DFT results

Task: estimate the r2SCAN result for a Br atom occupying a Se lattice site (Br_Se) in tetragonal Sc5CSe4 in I4/m (1 out of 12).
Answer: lattice parameter a 8.488 Å, unit-cell parameter c 5.311 Å, average nearest-neighbor distance at the 6-coordinate dopant site 2.869 Å and per-atom volume change ΔV/V0 0.546 %

Task: estimate the r2SCAN result for a Te atom occupying a Sb lattice site (Te_Sb) in orthorhombic TlCs2Sb in Imm2 (1 out of 9).
Answer: lattice parameter a 4.664 Å, unit-cell parameter b 6.370 Å, unit-cell parameter c 12.26 Å, average nearest-neighbor distance at the 2-coordinate dopant site 3.146 Å and per-atom volume change ΔV/V0 -0.789 %

Q: What does r2SCAN give for a Ga atom occupying a Cd lattice site (Ga_Cd) (site 1 of 2) in tetragonal Zn3Hg3Cd2S8 in P-4 (1 out of 4)?
A: The lattice parameter a is 5.740 Å, the unit-cell parameter c is 11.22 Å, the average nearest-neighbor distance at the 4-coordinate dopant site is 2.323 Å and the per-atom volume change ΔV/V0 is -0.442 %.

Task: estimate the r2SCAN result for a Ni atom occupying a Sn lattice site (Ni_Sn) in cubic tin dioxide in Pa-3 (1 out of 16).
Answer: lattice parameter a 5.072 Å, average nearest-neighbor distance at the 6-coordinate dopant site 1.938 Å and per-atom volume change ΔV/V0 -1.707 %

Q: What does r2SCAN+D3(BJ) give for an Al atom occupying a Si lattice site (Al_Si) (site 4 of 5) in monoclinic GeSi5C6 in Cm (6.67% Al-doped)?
A: The lattice parameter a is 10.96 Å, the unit-cell parameter b is 3.048 Å, the unit-cell parameter c is 9.623 Å, the average nearest-neighbor distance at the 4-coordinate dopant site is 1.965 Å and the per-atom volume change ΔV/V0 is 0.863 %.

Q: What does HSE06 give for trigonal AlFeF6 in P-31c?
A: The lattice parameter a is 4.862 Å and the unit-cell parameter c is 8.856 Å.

Task: estimate the r2SCAN result for tetragonal Pd2YbSi2 in I4/mmm.
Answer: lattice parameter a 4.186 Å and unit-cell parameter c 9.751 Å
Measurements on it find a = 4.099 Å (ThCr2Si2 type).

Task: estimate the r2SCAN result for trigonal AuAcAsH in P3m1.
Answer: lattice parameter a 4.460 Å and unit-cell parameter c 4.679 Å